1. PdK<sub>2</sub>CsF<sub>5</sub> [P4/mbm, tetragonal], neutral cesium on the potassium site (CsK), supercell of 36 atoms: HSE mean outward NN displacement Δr around the defect 0.136 angstrom, maximum change in position of a host atom 0.198 angstrom
2. SbAsTe<sub>3</sub> [Pnma, orthorhombic], freestanding sheet, 1L: HSE06+D3 avg. NN distance r<sub>NN</sub> 2.776 angstrom, distance between the outermost atomic planes 6.589 angstrom, cell length a 4.086 angstrom, length of lattice vector b 10.05 angstrom
3. Au<sub>4</sub>HfSc [C2/m, monoclinic], (010) surface plane, 7.0-Å-thick slab: r²SCAN+SOC WF 4.1 eV
4. SrCsSbBr<sub>6</sub> [P312, trigonal]: vdW-DF2 conduction-band effective mass 1.00 mₑ
5. Zr5RhZn4 [P4/mmm], neutral Zn vacancy (8-fold site), 40-atom cell: r²SCAN mean outward NN displacement Δr around the defect -0.079 angstrom, maximum change in position of a host atom 0.095 angstrom
6. TaGe [P213], Sn substituting for Ge, 1 in 16: rev-vdW-DF2 (remark: doubtful: it includes the strain energy of another functional's geometry) substitution energy 1.2 eV
7. Ba2Al [P-62m]: HSE density of states within about 0.4 eV of the Fermi energy 0.963 states/eV per atom, stiffness matrix element C11 10.90 GPa, stiffness matrix element C12 28.89 GPa, stiffness matrix element C13 10.42 GPa, stiffness matrix element C33 30.39 GPa, stiffness matrix element C44 12.99 GPa
8. AgPd<sub>4</sub> [Immm, orthorhombic], (001) surface plane, 6.9-Å-thick slab: MACE-MPA-0 (machine-learned potential) surface energy 1.5 J m-2